First-principles data

Task: estimate the r²SCAN+rVV10 result for the etch step (*O)2Si(CH3)2 + HF(g) + H2O(g) → (*O)SiF(CH3)2 + *OH + H2O(g) (HF breaking the Si-O back bond, with H2O as the proton's relay) on amorphous SiO2 functionalized with Si-CH3 at 4.1 groups per nm² (Si site, starting coordination 2 O (1.64, 1.65 Å) + 2 C (1.84, 1.85 Å), rupture of the 1.65 Å bond, lateral cell area 1.45 nm²) (remark: one patch of a glass that a learned potential made; one site of one small amorphous model).
Answer: lower bound on the imaginary frequency of the transition state 403 cm^-1

Task: estimate the r²SCAN+rVV10 result for the etch step (*Si)2(*SiH)Si(NH2) + HF(g) + H2O(g) → (*Si)(*SiH)SiF(NH2) + *SiH + H2O(g) (HF breaking the Si-Si back bond, with H2O as the proton's relay) on NH2/H-terminated Si(100)-(2×1) (one of each per dimer, all NH2 on one side of the row) (1.18 nm² slab model).
Answer: lower bound on the imaginary frequency of the transition state 913 cm^-1